Simulation summary

Q: What does optB88-vdW//rev-vdW-DF2 give for an adlayer of Al(CH3) on Al/Ni-terminated NiAl(110) (0.94 nm² cell) (remark: not checked against measurements)?
A: The mean energy of formation per adsorbate from Al(s), CH4(g) and H2(g) at 1.1 per nm² is -0.39 eV, the mean energy of formation per adsorbate from Al(s), CH4(g) and H2(g) at 2.1 per nm² is -0.43 eV, the mean energy of formation per adsorbate from Al(s), CH4(g) and H2(g) at 3.2 per nm² is -0.45 eV, the mean energy of formation per adsorbate from Al(s), CH4(g) and H2(g) at 4.3 per nm² is -0.48 eV, the mean energy of formation per adsorbate from Al(s), CH4(g) and H2(g) at 5.3 per nm² is -0.48 eV and the mean energy of formation per adsorbate from Al(s), CH4(g) and H2(g) at 6.4 per nm² is -0.47 eV.

Task: estimate the r2SCAN+rVV10//rev-vdW-DF2 result for adsorbed layer of I atoms on Al-terminated Al3Ta(110) (lateral cell area: 1.4 nm²) (remark: not checked against measurements; at best metastable in rev-vdW-DF2).
Answer: mean formation energy per adsorbate at 7.2 per nm², against I2(g) -1.40 eV

Q: What does optB88-vdW//rev-vdW-DF2 give for CHC-covered Al/Sc-terminated Al3Sc(111) (lateral cell area: 1.16 nm²) (remark: not checked against measurements; lies above a mixture of thinner and denser layers in rev-vdW-DF2)?
A: The average formation energy per adsorbed species at 3.4 per square nanometre, relative to CH4 and H2 in the gas phase is 3.04 eV.

Q: What does RPBE//rev-vdW-DF2 give for an adlayer of CH3O on Al/Ir-terminated IrAl(110) (1.02 nm² cell) (remark: not checked against measurements; the surface itself rearranges)?
A: The integral formation energy per adsorbate at 6.8 nm⁻² coverage, vs. CH4(g), H2O(g) and H2(g) is 1.29 eV, the integral formation energy per adsorbate at 7.8 nm⁻² coverage, vs. CH4(g), H2O(g) and H2(g) is 1.35 eV, the integral formation energy per adsorbate at 8.8 nm⁻² coverage, vs. CH4(g), H2O(g) and H2(g) is 1.35 eV, the integral formation energy per adsorbate at 9.8 nm⁻² coverage, vs. CH4(g), H2O(g) and H2(g) is 1.57 eV and the integral formation energy per adsorbate at 11.7 nm⁻² coverage, vs. CH4(g), H2O(g) and H2(g) is 1.77 eV.

Task: estimate the rev-vdW-DF2 result for an adlayer of atomic Cl on Si-terminated IrSi(011) (axes b < a < c) (lateral cell area: 1.57 nm²) (remark: not checked against measurements; the surface itself rearranges; may be far too high, as forms that rebuild the surface were set aside).
Answer: mean formation energy per adsorbate at 12.7 per nm², against Cl2(g) -1.23 eV and mean formation energy per adsorbate at 13.3 per nm², against Cl2(g) -1.14 eV

Q: What does RPBE//rev-vdW-DF2 give for an adsorbed Cp layer on the Si-terminated NbSi2(10-12) surface (lateral cell area: 2.05 nm²) (remark: not checked against measurements)?
A: The average formation energy per adsorbed species at 3.9 per square nanometre, relative to CH4 and H2 in the gas phase is 7.12 eV, the average formation energy per adsorbed species at 4.4 per square nanometre, relative to CH4 and H2 in the gas phase is 7.32 eV and the average formation energy per adsorbed species at 5.9 per square nanometre, relative to CH4 and H2 in the gas phase is 7.92 eV.

Task: estimate the r2SCAN+rVV10//rev-vdW-DF2 result for SiH/RuSi(110), CsCl-type, Ru/Si-terminated surface (lateral cell area: 0.97 nm²) (remark: not checked against measurements; at best metastable in rev-vdW-DF2).
Answer: average formation energy per adsorbed species at 9.3 per square nanometre, relative to SiH4 and H2 in the gas phase -0.58 eV

Task: estimate the r2SCAN+rVV10//rev-vdW-DF2 result for an adlayer of atomic C on Ni(111) (0.85 nm² cell) (remark: not checked against measurements; the surface itself rearranges; lies above a mixture of thinner and denser layers in rev-vdW-DF2).
Answer: average formation energy per adsorbed species at 7.1 per square nanometre, relative to CH4 and H2 in the gas phase 1.94 eV

Task: estimate the r2SCAN+rVV10//rev-vdW-DF2 result for Pt/Pt(111) (lateral cell area: 1.29 nm²) (remark: not checked against measurements).
Answer: E_form per adsorbate (mean, 0.8 nm⁻², μ_Pt = bulk Pt) 1.14 eV, E_form per adsorbate (mean, 14.8 nm⁻², μ_Pt = bulk Pt) 0.03 eV and E_form per adsorbate (mean, 16.3 nm⁻², μ_Pt = bulk Pt) -0.02 eV

Q: What does rev-vdW-DF2 give for CH3O-covered Al/Rh-terminated RhAl(110) (lateral cell area: 1.01 nm²) (remark: not checked against measurements; the surface itself rearranges; may be far too high, as forms that rebuild the surface were set aside)?
A: The integral formation energy per adsorbate at 11.9 nm⁻² coverage, vs. CH4(g), H2O(g) and H2(g) is 0.78 eV.

Task: estimate the r2SCAN+rVV10//rev-vdW-DF2 result for NH-covered Sc/Si-terminated ScSi(010) (c < a < b setting) (lateral cell area: 1.16 nm²) (remark: not checked against measurements; the surface itself rearranges; lies above a mixture of thinner and denser layers in rev-vdW-DF2).
Answer: average formation energy per adsorbed species at 5.2 per square nanometre, relative to NH3 and H2 in the gas phase -0.61 eV

Q: What does rev-vdW-DF2 give for CHC adsorbed on Rh(211) (lateral cell area: 1.07 nm²)?
A: The average formation energy per adsorbed species at 7.5 per square nanometre, relative to CH4 and H2 in the gas phase is 2.34 eV.

Q: What does r2SCAN+rVV10//rev-vdW-DF2 give for Al(CH3)-covered Al/Co-terminated CoAl(110) (lateral cell area: 0.91 nm²) (remark: not checked against measurements; at best metastable in rev-vdW-DF2; a forced packing, past saturation; the slab's lower magnetic state isn't used)?
A: The mean energy of formation per adsorbate from Al(s), CH4(g) and H2(g) at 11.0 per nm² is -0.14 eV.

Task: estimate the RPBE//rev-vdW-DF2 result for F adatom overlayer on Ir(111) (lateral cell area: 1.03 nm²).
Answer: mean formation energy per adsorbate at 13.6 per nm², against F2(g) -2.05 eV, mean formation energy per adsorbate at 15.5 per nm², against F2(g) -2.04 eV and mean formation energy per adsorbate at 17.4 per nm², against F2(g) -1.62 eV

Q: What does RPBE//rev-vdW-DF2 give for NH2-covered Co/Si-terminated CoSi(100) (lateral cell area: 1.17 nm²) (remark: not checked against measurements; the surface itself rearranges)?
A: The average formation energy per adsorbed species at 8.5 per square nanometre, relative to NH3 and H2 in the gas phase is 0.09 eV, the average formation energy per adsorbed species at 10.2 per square nanometre, relative to NH3 and H2 in the gas phase is 0.19 eV, the average formation energy per adsorbed species at 11.1 per square nanometre, relative to NH3 and H2 in the gas phase is 0.29 eV, the average formation energy per adsorbed species at 11.9 per square nanometre, relative to NH3 and H2 in the gas phase is 0.41 eV and the average formation energy per adsorbed species at 15.4 per square nanometre, relative to NH3 and H2 in the gas phase is 0.88 eV.

Q: What does r2SCAN+rVV10//rev-vdW-DF2 give for C2H5 adsorbed on Mo(110) (lateral cell area: 1.12 nm²) (remark: a forced packing, past saturation)?
A: The average formation energy per adsorbed species at 9.8 per square nanometre, relative to CH4 and H2 in the gas phase is 1.65 eV.

Q: What does r2SCAN+rVV10//rev-vdW-DF2 give for an adlayer of EtCp on Ru(10-11) (1.59 nm² cell) (remark: not checked against measurements; a forced packing, past saturation)?
A: The average formation energy per adsorbed species at 4.4 per square nanometre, relative to CH4 and H2 in the gas phase is 7.12 eV.

Q: What does r2SCAN+rVV10//rev-vdW-DF2 give for a layer of atomic titanium adsorbed on silicon-terminated C49-TiSi2(021) (cell axes ordered a < c < b) (lateral cell area: 1.36 nm²) (remark: not checked against measurements; lies above a mixture of thinner and denser layers in rev-vdW-DF2; may include the slab's own magnetism)?
A: The E_form per adsorbate (mean, 8.8 nm⁻², μ_Ti = bulk Ti) is -0.14 eV.

Task: estimate the r2SCAN+rVV10//rev-vdW-DF2 result for an adsorbed Cp layer on the Si-terminated CoSi2(111) surface (lateral cell area: 1.49 nm²) (remark: not checked against measurements).
Answer: average formation energy per adsorbed species at 0.7 per square nanometre, relative to CH4 and H2 in the gas phase 5.84 eV, average formation energy per adsorbed species at 1.3 per square nanometre, relative to CH4 and H2 in the gas phase 5.92 eV, average formation energy per adsorbed species at 2.0 per square nanometre, relative to CH4 and H2 in the gas phase 5.96 eV, average formation energy per adsorbed species at 2.7 per square nanometre, relative to CH4 and H2 in the gas phase 6.04 eV, average formation energy per adsorbed species at 4.0 per square nanometre, relative to CH4 and H2 in the gas phase 6.37 eV and average formation energy per adsorbed species at 4.7 per square nanometre, relative to CH4 and H2 in the gas phase 6.50 eV

Task: estimate the RPBE//rev-vdW-DF2 result for an adlayer of Me-amd on Ni/Si-terminated NiSi(010) (axes b < a < c) (1.73 nm² cell, Me-amd: N,N'-dimethylacetamidinate) (remark: not checked against measurements).
Answer: integral formation energy per adsorbate at 0.6 nm⁻² coverage, vs. CH4(g), NH3(g) and H2(g) 4.09 eV, integral formation energy per adsorbate at 1.2 nm⁻² coverage, vs. CH4(g), NH3(g) and H2(g) 4.30 eV, integral formation energy per adsorbate at 1.7 nm⁻² coverage, vs. CH4(g), NH3(g) and H2(g) 4.48 eV, integral formation energy per adsorbate at 2.3 nm⁻² coverage, vs. CH4(g), NH3(g) and H2(g) 4.68 eV, integral formation energy per adsorbate at 2.9 nm⁻² coverage, vs. CH4(g), NH3(g) and H2(g) 4.91 eV and integral formation energy per adsorbate at 3.5 nm⁻² coverage, vs. CH4(g), NH3(g) and H2(g) 5.29 eV

Q: What does optB88-vdW//rev-vdW-DF2 give for Ta/ε-TaN(10-11) (atomic adlayer, N-terminated substrate) (lateral cell area: 1.12 nm²) (remark: not checked against measurements; lies above a mixture of thinner and denser layers in rev-vdW-DF2)?
A: The E_form per adsorbate (mean, 3.6 nm⁻², μ_Ta = bulk Ta) is 0.90 eV, the E_form per adsorbate (mean, 5.4 nm⁻², μ_Ta = bulk Ta) is 0.81 eV, the E_form per adsorbate (mean, 7.1 nm⁻², μ_Ta = bulk Ta) is 0.74 eV, the E_form per adsorbate (mean, 8.9 nm⁻², μ_Ta = bulk Ta) is 0.66 eV, the E_form per adsorbate (mean, 10.7 nm⁻², μ_Ta = bulk Ta) is 0.57 eV and the E_form per adsorbate (mean, 12.5 nm⁻², μ_Ta = bulk Ta) is 0.51 eV.

Q: What does rev-vdW-DF2 give for atomic Al on the Al/Ru-terminated RuAl(110) surface (lateral cell area: 1.01 nm²) (remark: not checked against measurements)?
A: The E_form per adsorbate (mean, 1.0 nm⁻², μ_Al = bulk Al) is -0.88 eV, the E_form per adsorbate (mean, 3.9 nm⁻², μ_Al = bulk Al) is -0.93 eV, the E_form per adsorbate (mean, 5.9 nm⁻², μ_Al = bulk Al) is -0.93 eV, the E_form per adsorbate (mean, 7.9 nm⁻², μ_Al = bulk Al) is -0.95 eV, the E_form per adsorbate (mean, 8.9 nm⁻², μ_Al = bulk Al) is -0.88 eV and the E_form per adsorbate (mean, 9.9 nm⁻², μ_Al = bulk Al) is -0.84 eV.

Task: estimate the r2SCAN+rVV10//rev-vdW-DF2 result for a layer of atomically adsorbed nitrogen on the Si termination of ZrSi2(021) (axis convention c < a < b) (lateral cell area: 0.92 nm²) (remark: not checked against measurements; the surface itself rearranges).
Answer: mean formation energy per adsorbate at 17.5 per nm², against N2(g) -1.23 eV and mean formation energy per adsorbate at 18.6 per nm², against N2(g) -1.23 eV

Q: What does r2SCAN+rVV10//rev-vdW-DF2 give for adsorbed layer of H atoms on Si-terminated Mo3Si(110) (lateral cell area: 1.35 nm²) (remark: not checked against measurements; lies above a mixture of thinner and denser layers in rev-vdW-DF2)?
A: The mean formation energy per adsorbate at 3.0 per nm², against H2(g) is -0.11 eV, the mean formation energy per adsorbate at 5.9 per nm², against H2(g) is -0.13 eV, the mean formation energy per adsorbate at 8.9 per nm², against H2(g) is -0.14 eV and the mean formation energy per adsorbate at 11.8 per nm², against H2(g) is -0.16 eV.

Task: estimate the optB88-vdW//rev-vdW-DF2 result for an adlayer of Cp on Si-terminated TiSi(210) (axes b < c < a) (lateral cell area: 0.97 nm²) (remark: not checked against measurements; the surface itself rearranges).
Answer: average formation energy per adsorbed species at 2.1 per square nanometre, relative to CH4 and H2 in the gas phase 4.59 eV, average formation energy per adsorbed species at 3.1 per square nanometre, relative to CH4 and H2 in the gas phase 4.83 eV and average formation energy per adsorbed species at 4.1 per square nanometre, relative to CH4 and H2 in the gas phase 5.06 eV

Q: What does RPBE//rev-vdW-DF2 give for (CH3)3CN adsorbed on W(110) (lateral cell area: 1.78 nm²) (remark: not checked against measurements; the surface itself rearranges; a forced packing, past saturation)?
A: The integral formation energy per adsorbate at 4.5 nm⁻² coverage, vs. CH4(g), NH3(g) and H2(g) is 4.07 eV and the integral formation energy per adsorbate at 5.1 nm⁻² coverage, vs. CH4(g), NH3(g) and H2(g) is 4.75 eV.

Task: estimate the RPBE//rev-vdW-DF2 result for an adlayer of OH on Si/Ti-terminated Ti5Si3(0001) (1.44 nm² cell) (remark: not checked against measurements; the surface itself rearranges; its magnetic state may differ from rev-vdW-DF2's; the program warned about an electronic state).
Answer: average formation energy per adsorbed species at 10.4 per square nanometre, relative to H2O and H2 in the gas phase -0.71 eV and average formation energy per adsorbed species at 14.6 per square nanometre, relative to H2O and H2 in the gas phase -0.52 eV

Q: What does rev-vdW-DF2 give for N(CH3)2-covered N/Ti-terminated TiN(100) (lateral cell area: 1.07 nm²) (remark: not checked against measurements; the surface itself rearranges; a forced packing, past saturation)?
A: The integral formation energy per adsorbate at 7.5 nm⁻² coverage, vs. CH4(g), NH3(g) and H2(g) is 2.73 eV.

Q: What does optB88-vdW//rev-vdW-DF2 give for an adlayer of SiH3 on Si-terminated Mo5Si3(110) (1.01 nm² cell) (remark: not checked against measurements)?
A: The average formation energy per adsorbed species at 8.0 per square nanometre, relative to SiH4 and H2 in the gas phase is -0.44 eV and the average formation energy per adsorbed species at 9.0 per square nanometre, relative to SiH4 and H2 in the gas phase is -0.27 eV.

Q: What does optB88-vdW//rev-vdW-DF2 give for OH-covered Mo/Si-terminated tetragonal MoSi2(110) (lateral cell area: 1.25 nm²) (remark: not checked against measurements)?
A: The average formation energy per adsorbed species at 0.8 per square nanometre, relative to H2O and H2 in the gas phase is -0.91 eV, the average formation energy per adsorbed species at 2.4 per square nanometre, relative to H2O and H2 in the gas phase is -0.82 eV and the average formation energy per adsorbed species at 5.6 per square nanometre, relative to H2O and H2 in the gas phase is -0.85 eV.

Q: What does rev-vdW-DF2 give for adsorbed layer of F atoms on Si-terminated TaSi2(10-12) (lateral cell area: 1.53 nm²) (remark: not checked against measurements; the surface itself rearranges; lies above a mixture of thinner and denser layers in rev-vdW-DF2)?
A: The mean formation energy per adsorbate at 7.9 per nm², against F2(g) is -3.90 eV.

Q: What does rev-vdW-DF2 give for adsorbed NH on Si-terminated PtSi(011), with lattice axes ordered b < a < c (lateral cell area: 1.58 nm²) (remark: not checked against measurements; the surface itself rearranges)?
A: The average formation energy per adsorbed species at 0.6 per square nanometre, relative to NH3 and H2 in the gas phase is 0.24 eV and the average formation energy per adsorbed species at 7.6 per square nanometre, relative to NH3 and H2 in the gas phase is 0.21 eV.